First-principles data

With r²SCAN, we obtain for Ba5As2P (space group Ama2) a mean distance from P to its 7 nearest neighbours of 3.372 Å.
Calculations on ordered Ba5As1.5P1.5 (space group Amm2) with r²SCAN yield a mean distance from P to its 7 nearest neighbours of 3.368 Å.
Calculations on Mg2Ni10As3P (space group C2) with r²SCAN yield a mean distance from P to its 7 nearest neighbours of 2.247 Å and a mean distance from As to its 7 nearest neighbours of 2.340 Å.